With r²SCAN, we obtain for the V-Co-Ni compound V$_{6}$CoNi [Pm-3, cubic] a density of 7.11 g/cc, a ΔE vs. competing phases of 3 meV/atom, a cohesive energy (E$_{coh}$) of 4.84 eV/atom and a total DOS at the Fermi energy of 0.98 per eV per atom.

Calculations on RbInSb (rubidium indium antimonide) [C2/m, monoclinic] with r2SCAN+rVV10 yield a density of 5.10 g/cc, a ΔE vs. competing phases of -37 meV/atom and a cohesive energy (E$_{coh}$) of 2.60 eV/atom.

Calculations on Hf3SiC [Cmcm] with r²SCAN yield a density of 11.65 g/cc, a ΔE vs. competing phases of 40 meV/atom, a cohesive energy (E$_{coh}$) of 7.14 eV/atom and a total DOS at the Fermi energy of 0.47 per eV per atom.

With r2SCAN+rVV10, we obtain for Ca3Cd4Sn4 [Immm] a density of 6.03 g/cc, a ΔE vs. competing phases of 42 meV/atom, a cohesive energy (E$_{coh}$) of 2.81 eV/atom and a total DOS at the Fermi energy of 0.25 per eV per atom.